1T-titanium ditelluride
functional: DFT (LDA)
DOS within ~0.2 eV of E_F: 0.490 states/eV per atom
Fermi velocity averaged over the Fermi surface: 4.477 10⁵ m/s